Formula; Symmetry; System; Method; Result
Mg3Zn5O8; Imm2; Cd substituting for Mg (site 2 of 3), 1 in 6; HSE06@PBE; "calculated maximum gap around the Fermi energy 2.927 eV; calculated energy gap between occupied and unoccupied states 2.927 eV"
monoclinic GeSi2N4(010); P21/m; thickness t = 5.9 Å; MACE-MPA-0 (machine-learned potential); E_surf 2.20 J/m2